Computed values

Compound  Symmetry  Case  Theory  Surface energy [J/m²]
orthorhombic GeIrSc(100) slab  No. 62  -  r2SCAN meta-GGA  1.8
α-Cs2MoO4  Pnma  (001) surface  r²SCAN+rVV10  0.3
tetragonal AlBCu₂S₄(103) slab  No. 82  -  r²SCAN+rVV10  0.8
tetragonal CoCuZr₄(321) slab  No. 97  -  r2SCAN meta-GGA  1.9